DFT-r2SCAN gives an In atom (bonded to 5 O; 3.47 Å from the defect) at an O vacancy (charge 0; the missing O was bonded to 2 Ga and 1 Zn; nearest metals Ga at 1.1 Å, Zn at 2.1 Å, Ga at 2.8 Å, Ga at 3.0 Å and Ga at 3.2 Å) in amorphous InGaZnO4 (remark: such values missed their lab check, which had only other elements; a learned potential made the glass) a ¹¹⁵In NMR quadrupolar coupling parameter C_Q of -143 MHz and a quadrupole asymmetry parameter η of 0.50.